DFT results

Calculations on the band of the in-plane vibration of H bonded to three Mo (mixed with the up-and-down vibration of H bonded to three Mo; 2 modes per cell) at the reacting site after the step NH2* → NH* + H* (earlier: NH2 is adsorbed alone) on bare (110)-oriented Mo (computational cell 1.1 nm² in area) with r2SCAN+rVV10 (remark: not checked against measurements; the product may have lower forms) yield an infrared intensity (per cell, field normal to the surface) of 0.2 km/mol.
Calculations on the band of the O-H stretch of hydrogen-bonded OH bonded to Si (one mode per cell) at the reacting site before the step Y-O-H* + HfCl4 → Y-O-HfCl3* + HCl (earlier: YCp3 binds at O-H and loses Cp as CpH, then H2O replaces the grafted group's Cp with OH, releasing CpH (twice)) on alpha-cristobalite SiO2 (101) surface carrying 4.9 × 10¹⁴ single silanols/cm² (computational cell 1.6 nm² in area) with r2SCAN+rVV10 (remark: not checked against measurements; one OH had gained or lost an atom beforehand, which the equation doesn't show; noisy force constants) yield an infrared intensity (per cell, field normal to the surface) of 130 km/mol.
Calculations on the band of the antisymmetric N-H stretch of NH2 bonded to Hf (one mode per cell) at the reacting site before the step N-Hf(NH2)(NMe2)2* + NH3 → N-Hf(NH2)2(NMe2)* + HNMe2 (earlier: Hf(NMe2)4 binds at N-H and loses NMe2 as HNMe2, then NH3 replaces the grafted group's NMe2 with NH2, releasing HNMe2) on β-Si3N4(0001) with 6.0 NH2 and 6.0 NH per nm² (1.5 nm² cell) with r2SCAN+rVV10 (remark: not checked against measurements) yield an infrared intensity (per cell, field normal to the surface) of 0.2 km/mol.
Calculations on the band of the wag of SiH2 bonded to Cl and Ge (one mode per cell) at the reacting site after the step SiH2Cl2(g) → SiH2Cl* + Cl* (at two bonded surface atoms (bare Si and bare Ge)) on H-terminated Si(110) (apart from the reaction site) (computational cell 1.3 nm² in area) with r2SCAN+rVV10 (remark: not checked against measurements; the product may have lower forms) yield an infrared intensity (per cell, field normal to the surface) of 92 km/mol.
With rev-vdW-DF2, we obtain for the band of the skeletal bend at N bonded to two C and two Ru (mixed with the antisymmetric Ru-N stretch of N bonded to two C and two Ru; one mode per cell) at the reacting site after the step Hf(NMe2)4 → Hf(NMe2)3* + NMe2* on bare (0001)-oriented Ru (computational cell 1.0 nm² in area) (remark: not checked against measurements; the product may have lower forms) an infrared intensity (per cell, field normal to the surface) of 0.0 km/mol.
With GGA-PBEsol, we obtain for the band of the bend of OH bonded to Al and In (the higher in wavenumber of 2 such; one mode per cell) at the reacting site after the step O-H* + AlMe3 → O-AlMe2* + CH4 on amorphous InGaZnO4 with 6.9 OH/nm² (computational cell 1.2 nm² in area) (remark: not checked against measurements; one small patch, and a learned potential made the glass; the product may have lower forms) an infrared intensity (per cell, field normal to the surface) of 67 km/mol.
Calculations on the band of the symmetric C-H stretch of CH3 bonded to Si (3 modes per cell) at the reacting site after the step N-H* + SiMe3(NMe2) → N-SiMe3* + HNMe2 on aminated monoclinic HfO2(001) with 3.8 bridging NH2 and 3.8 bridging OH per square nanometre (computational cell 1.1 nm² in area) with rev-vdW-DF2 (remark: not checked against measurements; the product may have lower forms) yield an infrared intensity (per cell, field normal to the surface) of 2.0 km/mol.
With rev-vdW-DF2, we obtain for the band of the rock of CH2 bonded to C and N (mixed with the rock of CH3 bonded to C; 2 modes per cell) at the reacting site after the step Si-H* + Hf(NEtMe)4 → Si-Hf(NEtMe)3* + HNEtMe on Si0.5Ge0.5(100)-(2×1) with the single dangling bond of every dimer atom passivated by H (computational cell 1.2 nm² in area) (remark: not checked against measurements; one random arrangement of the alloy; the product may have lower forms) an infrared intensity (per cell, field normal to the surface) of 0.8 km/mol.
Calculations on the band of the symmetric N-C stretch of CH3 bonded to N (mixed with the rock of CH3 bonded to N; 3 modes per cell) at the reacting site after the step Si-H* + Hf(NMe2)4 → Si-Hf(NMe2)3* + HNMe2 on (0001)-oriented SiC (4H polytype) with one hydrogen atom bonded to each uppermost silicon atom (computational cell 1.0 nm² in area) with GGA-PBEsol (remark: not checked against measurements; the product may have lower forms; rough, from few k-points) yield an infrared intensity (per cell, summed over both in-plane directions) of 370 km/mol.